Computed values

With r2SCAN+rVV10, we obtain for Sc3TiMnP5 (P3m1) (remark: the magnetic order is undecided) a largest local moment of 3.62 μ_B, a μ_0M_s of 0.26 T, an unsigned degree of spin polarisation at EF of 10 % and an energy gain of the FM state over the most stable alternative spin configuration of 3 meV per magnetic atom.
With r2SCAN+rVV10, we obtain for Ru2VO7 (P2/c) a largest local moment of 0.90 μ_B and a μ_0M_s of 0.00 T.
Calculations on Ni2MoO5 (P-1, No. 2) with r2SCAN+U yield a largest local moment of 1.69 μ_B, a μ_0M_s of 0.26 T and an energy gain of the FM state over the most stable alternative spin configuration of -29 meV per magnetic atom.
Calculations on MoMnIr6 (P-6m2, No. 187) with r2SCAN+rVV10 yield a largest local moment of 3.48 μ_B, a μ_0M_s of 0.00 T, an unsigned degree of spin polarisation at EF of 0.00 % and an energy gain of the FM state over the most stable alternative spin configuration of -103 meV per magnetic atom.
With DFT (r2SCAN), we obtain for Mn5Si3N8 (P-4) a largest local moment of 3.68 μ_B, a μ_0M_s of 0.20 T, an unsigned degree of spin polarisation at EF of 99 % and an energy gain of the FM state over the most stable alternative spin configuration of -341.8 meV per magnetic atom.
Calculations on Ca4Cu3TiO9 (Ima2) with r2SCAN+U yield a largest local moment of 0.57 μ_B, a μ_0M_s of 0.00 T and an energy gain of the FM state over the most stable alternative spin configuration of -161 meV per magnetic atom.